DFT results

GGA-PBEsol run on AuInSn in R-3m finished: frequency of the lowest Γ-point optical mode (negative values denote imaginary frequencies) = 35.07 cm^-1
r2SCAN meta-GGA run on ordered In0.5Ga0.5N(11-20) surface in R-3m, d_slab = 7.8 Å finished: surface formation energy = 1.78 J/m2
HSE06 hybrid DFT run on 3R-MoS2 in R3m, sheet, 5 layers finished: calculated band gap = 1.35 eV
DFT-LDA run on WMoTe4 in Pmn21, sheet, 1 layer finished: density of states N(E) averaged over approximately E_F ± 0.2 eV = 0.194 states/eV per atom
HSE03 run on 4H-silicon carbide in P63mc, substitutional N impurity at the C site (site 2 of 2), 1 of 16 replaced (remark: doubtful) finished: net μ_spin per cell = 0.500 μ_B, maximum atom-resolved spin moment = 0.007 μ_B
DFT-LDA run on ordered Ga0.75Al0.25As in Pmm2, substitutional Zn impurity at the Al site, 1 of 4 replaced (remark: doubtful: it includes the strain energy of another functional's geometry) finished: substitution energy E_sub = 0.98 eV
GGA-PBEsol run on CaF2-type cobalt disilicide(110) surface, d_slab = 3.8 Å finished: surface formation energy = 1.89 J/m2
GGA-PBEsol run on NiPt(11-20) surface in P-6m2, d_slab = 6.7 Å finished: mean nearest-neighbour distance = 2.469 Å, film thickness measured between the outermost atomic centers = 5.229 Å, shortest nearest-neighbor distance = 2.384 Å
MACE-MPA-0+D3(BJ) (machine-learned potential) run on HfSnO4(010) surface in Cmmm, d_slab = 6.8 Å finished: surface formation energy = 1.22 J/m2
DFT-LDA run on MoSTe in Cm, ultrathin sheet, 3-layer finished: cleavage energy = 0.27 J/m2
GGA-PBE run on Ni2Cu in P-3m1, neutral Cu vacancy, 27-atom cell finished: density of states N(E) averaged over approximately E_F ± 0.4 eV = 1.266 states/eV per atom, spin polarization P close to the Fermi level = -59.77 %, net μ_spin per cell = 9.697 μ_B, maximum atom-resolved spin moment = 0.639 μ_B
GGA-PBEsol run on Ge4H, sheet finished: lattice parameter a = 4.021 Å, vertical height h between the lowest and highest atoms = 13.63 Å